| Crystal | Space group | System | Method | Remark | Result |
|---|---|---|---|---|---|
| CaMoO<sub>4</sub> | I4<sub>1</sub>/amd | neutral Mo vacancy defect, 48-atom supercell | DFT (PBEsol) | - | net spin moment of the cell 6 μB; largest spin moment on one atom 1.364 μB |
| Ra<sub>2</sub>ScCuO<sub>4</sub> | P4/mmm | Mn-for-Sc substitution, site fraction 1/4 | DFT (PBEsol) | - | net spin moment of the cell 4 μB; largest spin moment on one atom 3.256 μB |
| LiBaBO3 | P21/c | Ge substituting for B, 1 in 8 | SCAN+rVV10 | - | net spin moment of the cell 1 μB; largest spin moment on one atom 0.267 μB |
| Hf<sub>2</sub>MnCo<sub>3</sub> | R-3m | Ru-for-Co substitution, site fraction 1/12 | HSE06 hybrid DFT | doubtful | net spin moment of the cell 24.24 μB |
| Cd<sub>2</sub>MnSbO<sub>6</sub> | C2/m | In-for-Cd substitution, site fraction 1/8 | DFT (PBEsol) | not the ground state | net spin moment of the cell 16.93 μB; largest spin moment on one atom 3.502 μB |
| AlBN<sub>2</sub> | P-4m2 | neutral N vacancy defect (next to 2 Al and 2 B), 32-atom supercell | r2SCAN meta-GGA | doubtful | net spin moment of the cell 0.499 μB; largest spin moment on one atom 0.105 μB |
| CsCrTe<sub>2</sub> | R3m | neutral interstitial F, 28-atom supercell | DFT (PBEsol) | doubtful: the moment doesn't fit the electron count, so bands are partly filled on this k-mesh | net spin moment of the cell 20.45 μB; largest spin moment on one atom 3.152 μB |
| Ga<sub>2</sub>TeS | Cm | Zn-for-Ga substitution (site 1 of 6), site fraction 1/18 | DFT-LDA | doubtful | net spin moment of the cell 0.496 μB; largest spin moment on one atom 0.138 μB |